HISS run on cubic Ti3Sn in Pm-3m, No. 221, Sn-site Cu (Cu(Sn)), 1 in 8 finished: electronic DOS in a window of about ±0.4 eV centered on the Fermi energy = 0.819 states/eV per atom
WC run on monoclinic NiCu2Al2 in Cm, No. 8, (010) slab, 3.5 Å film finished: work function Φ = 4.08 eV
HSE06 run on TiTaNbMo6 in Fmm2, (100) surface, 9.1 Å film (remark: doubtful) finished: electronic DOS in a window of about ±0.2 eV centered on the Fermi energy = 0.670 states/eV per atom
HSE06 run on tetragonal Ti8In in I4/mmm, No. 139, (100) slab, 8.9 Å film (remark: doubtful: it includes the strain energy of another functional's geometry) finished: surface energy γ = 2.33 J/m²
PBEsol run on orthorhombic Cu6Zn5Al in Cmmm, No. 65, (010) slab, 6.3 Å film finished: surface energy γ = 1.42 J/m²
PBEsol run on tetragonal silver tetrabromomercurate(II) in I-42m, No. 121, neutral Br on the Hg site (Br(Hg)), 35-atom cell, from the pure elements finished: formation enthalpy = 1.70 eV
HSE12s run on LaIrZn in Imma finished: V/N = 19.4 A^3/atom
LDA run on Y3ScAg2 in P4/mmm, (101) surface, 13.6 Å film finished: work function Φ = 3.59 eV
HSE06 run on orthorhombic strontium tetraborate in Pmn21, No. 31, O-site F (F(O)) (site 3 of 4), 1 in 28 finished: substitution energy E_sub = 3.94 eV
PBEsol run on cubic V15Al in Pm-3m, No. 221, neutral vanadium-site vacancy (v(V)) (site 2 of 4), 32-atom cell finished: electronic DOS in a window of about ±0.4 eV centered on the Fermi energy = 1.338 states/eV per atom
r2SCAN run on hexagonal CuAuO2 in P63/mmc, No. 194, (10-10) slab, 12.9 Å film finished: total magnetic moment per atom = 0.36 μB/atom
sX-LDA run on hexagonal SrPdTe in P-6m2, No. 187, (11-20) slab, 9.2 Å film (remark: doubtful: this k-mesh is coarse for a metal) finished: IP = 4.27 eV
r2SCAN run on tetragonal Ir4Ni5 in I4/mmm, No. 139, (110) slab, 5.5 Å film finished: work function Φ = 5.19 eV
AM05 run on tetragonal Zr4RuRh in P4/mmm, No. 123, neutral Zr on the Rh site (Zr(Rh)), 24-atom cell finished: electronic DOS in a window of about ±0.4 eV centered on the Fermi energy = 1.029 states/eV per atom
HSE12s run on HfSeTe in Pm, sheet, 2 layers finished: IP = 5.19 eV
PET-MAD-S 1.6 (machine-learned potential) run on rhombohedral Y4C2Te in R-3m, No. 166 finished: elastic modulus C44 = 23.60 GPa, Voigt-Reuss-Hill Poisson ratio ν_VRH = 0.248, longitudinal acoustic velocity (polycrystalline average) = 4.637 km s⁻¹, vt (polycrystal) = 2.686 km s⁻¹, Debye temperature (elastic) = 310.9 K
HSE06 run on tetragonal tungsten hemiboride in I4/mcm, No. 140, W-site Ir (Ir(W)), 1 in 16 finished: electronic DOS in a window of about ±0.4 eV centered on the Fermi energy = 0.359 states/eV per atom
PBEsol run on Zr3GeO8 in I-42m, Re substituting for Zr (4-fold site), 1 in 12 finished: substitution energy E_sub = 8.44 eV
MGGAC run on trigonal CdZn3S2Te2 in P3m1, No. 156, (11-20) slab, 6.2 Å film finished: conduction band minimum below the vacuum level = 3.34 eV
PBEsol run on tetragonal LaSc2Zn in P4/mmm, No. 123, Sc-site Lu (Lu(Sc)), 1 in 16 finished: substitution energy E_sub = 0.05 eV
HSE06+D3(BJ) run on InSb5Te9 in P3m1, neutral Sb vacancy (site 4 of 5), 45-atom cell finished: computed widest band gap in the vicinity of the Fermi level = 0.348 eV, computed gap between the highest occupied and lowest unoccupied levels = 0.000 eV
r2SCAN run on tetragonal ScTiPd2 in P4/mmm, No. 123, (110) slab, 4.5 Å film finished: work function Φ = 3.71 eV
HSE06 run on monoclinic La4Zn4SiGe3 in C2, No. 5 finished: heat of formation = -0.73 eV per atom
r2SCAN run on rhombohedral InCrO2 in R-3m, No. 166, Cr-site Co (Co(Cr)), 1 in 7 (remark: doubtful: the moment doesn't fit the electron count, so bands are partly filled on this k-mesh) finished: net spin magnetization integrated over the cell = 21.51 μB, highest spin moment of any atom = 2.956 μB
SevenNet-l3i5 (machine-learned potential) run on orthorhombic La2Rh4ZnGe3 in C222, No. 21, Ge-site Sn (Sn(Ge)) (4-fold site), 1 in 9 finished: substitution energy E_sub = 0.06 eV
WC run on tetragonal Ag15In4Sb in P4/mmm, No. 123 finished: electronic DOS in a window of about ±0.4 eV centered on the Fermi energy = 0.301 states/eV per atom
r2SCAN+D3(BJ)-ATM run on monoclinic CdZnSe2 in C2, No. 5, neutral Zn-site vacancy (V(Zn)) (site 1 of 3), 36-atom cell, from the pure elements (remark: doubtful: it includes the strain energy of another functional's geometry) finished: formation enthalpy = 3.76 eV
HISS run on orthorhombic platinum monosilicide, (110) slab, 4.5 Å film (remark: doubtful) finished: electronic DOS in a window of about ±0.2 eV centered on the Fermi energy = 0.302 states/eV per atom
OFR2 run on Sc3Zr in C2/m, neutral N interstitial, 32-atom cell finished: electronic DOS in a window of about ±0.4 eV centered on the Fermi energy = 1.496 states/eV per atom
r2SCAN run on Cd4Se3Te in R3m, (11-20) surface, 6.6 Å film finished: computed electronic band gap = 1.84 eV
r2SCAN run on tetragonal HfTiRh6 in P4/mmm, No. 123, neutral Rh on the Ti site (Rh(Ti)), 32-atom cell, from the pure elements finished: formation enthalpy = 2.84 eV
r2SCAN+rVV10 run on A15 Nb3Ir, Nb-site Co (Co(Nb)), 1 in 24 finished: substitution energy E_sub = 1.38 eV